Simulation summary

[optB86b-vdW] Hf2Zr2NbN5 (space group R-3m, No. 166) (remark: doubtful): electronic density of states near the Fermi level (within about 0.2 eV) = 0.377 states/eV per atom